Simulation summary

When an As dopant on a Sb site (AsSb) (site 4 of 5) in Al3Ga3PSb5 [Pmm2] (1 in 10) is calculated with GGA-PBEsol, the substitution energy is -0.44 eV.